Calculated properties

Ba<sub>4</sub>Sr<sub>3</sub>CaBi<sub>4</sub> [No. 121] by PBEsol -> DOS within ~0.4 eV of E<sub>F</sub> 1.138 states/eV per atom, maximum zone-centre phonon frequency ω<sub>max</sub> of the modelled cell 150.9 cm-1